Computed values

We ran RPBE on rescaled rev-vdW-DF2 geometries on S in place of one Cu atom 2.5 Å below the Cu(110) surface (remark: the same calculation in rev-vdW-DF2 missed its lab check on pure metals) and found that its ΔE for host + H2S(g) → host with S replacing one Cu + H2(g) + Cu(s) is 1.08 eV and its seg. energy (ref. like site at depth 3.7 Å, negative favors this site) is -0.05 eV.
We ran r²SCAN+rVV10 on the reaction Mg(C5H5)2(g) → MgC5H5* + C5H5* (dissociative adsorption; MgC5H5 goes to the N atom and C5H5 to the Ga atom) at two top atoms that surface each other across a trough (bare Ga and bare N) on bare GaN(10-10) (A = 1.32 nm² per surface cell) (remark: not checked against measurements) and found that its reaction energy from separated reactants to product is -2.47 eV.
We ran LAK on r²SCAN geometries on an In atom (bonded to 5 O; to 6 O without the defect; 2.77 Å from the defect) at an O vacancy holding two H (charge +2; as one H on metal and a hydroxyl; the missing O was bonded to 4 In and 1 Zn; nearest metals Zn at 2.0 Å, In at 2.3 Å, In at 2.6 Å, In at 2.7 Å and In at 2.8 Å) in amorphous InZnO_x (In/Zn = 5/1) (remark: such values missed their lab check, which had only other elements; a learned potential made the glass) and found that its quadrupole coupling constant C_Q of ¹¹⁵In is 213 MHz.
When a Zn atom (bonded to 5 O; 3.67 Å from the defect) at an O vacancy holding one H (charge +1; as H on metal; the missing O was bonded to 2 Ga and 1 Zn; nearest metals Zn at 1.9 Å, Ga at 1.9 Å, Ga at 1.9 Å, Ga at 3.2 Å and Ga at 3.4 Å) in a-InGaZnO (In:Ga:Zn = 1:1:4) is calculated with DFT (r2SCAN) (remark: such values missed their lab check; a learned potential made the glass), the nuclear quadrupole coupling constant C_Q of ⁶⁷Zn is -3.5 MHz and the quadrupolar asymmetry is 0.21.